Simulation summary

Task: estimate the PET-OMAD-S+D3(BJ) (machine-learned potential) result for Bi4SSe3Te2 in R3m.
Answer: bulk modulus 46 GPa

Task: estimate the PET-OMat-S (machine-learned potential) result for Mn3Pd2Ni in Imma.
Answer: shear modulus (Hill average) 39.71 GPa, Young's modulus (Hill average) 107.1 GPa, Poisson's ratio (Hill average) 0.349, longitudinal speed of sound in a polycrystal 4.485 km/s, transverse speed of sound in a polycrystal 2.161 km/s and elastic Debye temperature 298.7 K